Calculations on Ru2CuAl6 in C2/c (-1% uniaxial strain along [010]) with r2SCAN meta-GGA yield an a of 7.180 Å, a unit-cell parameter b of 12.23 Å, a c-axis lattice parameter of 7.132 Å, a calculated density of 4.814 g/cm^3, a mean nearest-neighbour (NN) spacing of 2.506 Å and a minimum first-shell coordination distance d_min of Ru of 2.501 Å.
Calculations on Na2ThSb2 in P-3m1, #164 (+1.5% shear strain between [1-100] and [11-20]) with SevenNet-0 (machine-learned potential) yield an E_strained − E_unstrained of 0.287 meV per atom and a shear component of the stress tensor of 0.192 GPa.
Calculations on Ruddlesden–Popper Sr4Cr3O10 (-0.8% biaxial strain in the (001) plane) with DFT (PBEsol) (remark: not the ground state) yield a calculated E_g of 0.00 eV.
Calculations on Zr2PdMn3Al2 in P3m1, #156 (+1.6% biaxial strain in the (10-10) plane, other dimensions held) with DFT (PBEsol) yield a mean nearest-neighbour (NN) spacing of 2.571 Å, a minimum first-shell coordination distance d_min of Pd of 2.555 Å and a longest Pd–neighbour distance in the first coordination sphere of 2.886 Å.
Calculations on LiGaMn2O6 in R3, #146 (spins ferromagnetic) with WC yield a magnetic moment of 0.60 Bohr magnetons per atom.
Calculations on a sheet of Sb4SSeTe4 with HSE06@PBE yield a calculated E_g of 1.16 eV.
With PET-OMat-S (machine-learned potential), we obtain for Ru2As2TeSe in P-1, #2 (remark: without LO-TO splitting) a maximum zone-center phonon frequency (no LO-TO splitting) of 301 cm^-1.
Calculations on WRh3 in P63/mmc, #194 with r2SCAN meta-GGA yield a formation energy per atom of -0.28 eV per atom.